crystal	system	theory	remark	minimum N-La distance between adsorbate N and surface La [Å]	shortest donor-H-to-acceptor distance in N-H···O hydrogen bonds from the adsorbate [Å]	largest change in N–H bond distance upon adsorption [Å]
NH3 on hydroxylated hexagonal La2O3(0001) at 10.0 OH nm⁻²	molecularly adsorbed at 0.83 per nm²	r2SCAN+rVV10	one of several forms of this termination; the surface is metastable, as it has a lower form; a bond of the surface opens	2.77	1.87	0.016